Calculated properties

## Mg2PCl (I-42d)
DFT (r2SCAN) results
magnetic moment: 0.0 μB/atom

## Sr9Lu2Bi2Se9 (C2/m)
hybrid DFT (HSE06) results
calculated band gap: 1.6 eV

## KIn4 (No. 139)
DFT (r2SCAN) results
volume: 30 Å³/atom

## HfNiB2 (No. 63)
DFT (r2SCAN) results
magnetic moment: 0.0 μB/atom

## Ti3Sn2O8 (R32)
DFT (r2SCAN) results
shear modulus: 20 GPa
Young's modulus: 50 GPa

## BeAl2Si34C36 (Cm)
DFT (r2SCAN) results
formation energy: -0.3 eV/atom

## CuO (No. 2)
r²SCAN+U+rVV10 results
calculated band gap: 0.9 eV

## Ga4Al5Sb9 (No. 5)
r²SCAN+rVV10 results
density: 4.83 g/cm³
energy above competing phases: 3 meV/atom
cohesive energy: 3.33 eV/atom

## Han purple (BaCuSi2O6) (No. 139)
r²SCAN+U results
calculated least direct gap: 2.66 eV
calculated band gap with spin-orbit coupling: 2.60 eV

## O3-NaScO2
DD-r²SCANH results
excess of the least direct gap over the band gap by DD-r2SCANH: 0.74 eV

## Mg2GeO4 (No. 227), (310) face
DFT (r2SCAN) results
surface energy: 2.0 J/m2

## MoSnB (No. 63)
DFT (r2SCAN) results
volume: 15 Å³/atom

## Tl2Ga2SiSe6 (No. 140)
hybrid DFT (HSE06) results
calculated band gap: 1.9 eV

## ordered ZnTe0.8Se0.2 (No. 156)
r²SCAN+rVV10 results
shear modulus: 25 GPa
Young's modulus: 65 GPa

## RbSr3Cu11AuO16 (No. 44)
r²SCANh results
density: 5.55 g/cm³
energy above competing phases: 53 meV/atom

## CsPrPdO3 (No. 12)
hybrid DFT (HSE06) results
formation energy: -2.0 eV/atom